Calculated properties

[DFT-PBEsol] Au3Ge (P63/mmc, hexagonal): density of states within about 0.2 eV of the Fermi level = 0.315 states/eV per atom
[MS0] Nb3VMoC5 (Cm): density of states within about 0.2 eV of the Fermi level = 0.436 states/eV per atom
[MS-B86bl] FeCo4Ga3 (R-3m, rhombohedral), -3% biaxial strain in the (0001) plane: density of states within about 0.2 eV of the Fermi level = 0.408 states/eV per atom, spin polarisation near the Fermi level = 36.75 %, largest spin moment on one atom = 2.752 μB
[r²SCAN+rVV10] Ca2TiS2Se2 (I4/mmm), on the lattice of Ca2HfS2Se2: density of states within about 0.2 eV of the Fermi level = 0.154 states/eV per atom
[DFT-PBEsol] PSeO (I4/mmm, tetragonal): density of states within about 0.2 eV of the Fermi level = 0.164 states/eV per atom
[DFT (LDA)] NbW2Mo4 (C2/m, monoclinic), at 16 GPa: density of states within about 0.2 eV of the Fermi level = 0.490 states/eV per atom
[DFT-HSE06] MgLa3Ru (Pm-3m, cubic): density of states within about 0.2 eV of the Fermi level = 0.598 states/eV per atom
[rVV10] PdSe2 (Pnnm): density of states within about 0.2 eV of the Fermi level = 0.577 states/eV per atom
[DFT-PBEsol] ScTaCoSi2 (C2/m), at 4 GPa: density of states within about 0.2 eV of the Fermi level = 0.670 states/eV per atom
[SCAN] MgPt4Zn3 (I4/mmm): density of states within about 0.2 eV of the Fermi level = 0.213 states/eV per atom
[BLYP] GeBi2Se2Te2 (R-3m, rhombohedral), at 4 GPa: density of states within about 0.2 eV of the Fermi level = 0.435 states/eV per atom
[DFT-HSE06] Au5Zn3 (P4/mmm, tetragonal), +1% biaxial strain in the (001) plane: density of states within about 0.2 eV of the Fermi level = 0.194 states/eV per atom
[DFT (LDA)] Ir2CoNiAl4 (P4/mmm, tetragonal): density of states within about 0.2 eV of the Fermi level = 0.394 states/eV per atom
[DFT-r2SCAN] NiAuCu3In (P-6m2, hexagonal): density of states within about 0.2 eV of the Fermi level = 0.372 states/eV per atom
[vdW-DF-cx] CoPtIr2Si4 (Pm, monoclinic): density of states within about 0.2 eV of the Fermi level = 0.251 states/eV per atom
[HISS] Pd3In2Sn3 (R-3m, rhombohedral): density of states within about 0.2 eV of the Fermi level = 0.298 states/eV per atom